crystal; space group; case; method; formation energy [eV]
Zr3HfSSe7; #156; neutral selenium self-interstitial, supercell size: 36 atoms, reference: pure elements; MACE-MPA-0+D3(BJ) (machine-learned potential); 1.07